Calculated properties

[r²SCAN] W3Re5C8 in P-6m2: shear elastic modulus = 284 GPa, modulus of elasticity = 697 GPa
[r²SCAN] Na3AgSn2(OH)2F10 in #1: E_form = -2.38 eV/atom
[r²SCAN] SrLa3As3 in #161, NSP calculation: calculated density = 6.04 g/cm³, cohesive energy of the solid = 4.67 eV/atom, density of states at the Fermi level = 0.854 per eV per atom
[r²SCAN] lanthanum trialuminide in #189: net magnetization = 0.00 μB/atom
[r2SCAN+rVV10] ZnSnWSe5 in P-1: net magnetization = 0.00 μB/atom
[r²SCAN] Sr5O3 in #63: calculated smallest direct band-gap energy E_g,dir = 0.44 eV
[r²SCAN] chalcopyrite ZnGeSb2: shear elastic modulus = 32 GPa, modulus of elasticity = 80 GPa
[r²SCAN] PtGaSi in #129: E_form = -0.57 eV/atom